According to HSE06, C₅H₉DyN₂O₈ (C222₁) (remark: 4f levels left out) has a computed smallest direct gap of 6.42 eV.

According to r2SCAN+rVV10, HgPu(SO4)2 (C2/m) has a number of 5d electrons per mercury atom in filled states of 10, a mercury 5d band centre (filled states only, Fermi level at zero) of -4.62 eV, a number of 6d electrons per plutonium atom in filled states of 1.4, a plutonium 6d band centre (filled states only, Fermi level at zero) of -6.03 eV, a number of 5f electrons per plutonium atom in filled states of 4.9 and a plutonium 5f band centre (filled states only, Fermi level at zero) of -1.87 eV.